Simulation summary

When V3GaC2 in P63/mmc, No. 194 is calculated with r2SCAN meta-GGA, the net magnetic moment is 0.00 μB per atom.